First-principles data

1. In5Sn (R32), +1% biaxial strain in the (0001) plane: GGA-PBEsol strain normal to the (0001) plane -1.253 %
2. Sc2GaAlO6 (R3), on the lattice of Sc2InAlO6: HSE03 calculated band gap 5.00 eV
3. HfSiO4 (Ima2): HSE06@PBE calculated smallest direct gap 6.081 eV
4. HfZrO4 (I-4m2): r2SCAN+D3(BJ)-ATM calculated band gap 4.65 eV
5. Mg4As2Se (P-6m2): GGA-PBEsol hole mass (harmonic mean over directions) 0.476 m_e
6. α-quartz SiO2 (P3121), +2.25% biaxial strain in the (0001) plane: GGA-PBEsol lowest optical phonon at the zone centre (negative if imaginary) 107.2 cm⁻¹
7. Ni6InAs (P4/mmm), -1% biaxial strain in the (001) plane: MACE-MPA-0 (machine-learned potential) volume 12.2 Å³/atom
8. InGaSbAs (Cm): revPBE+D3(BJ) volume 28.3 Å³/atom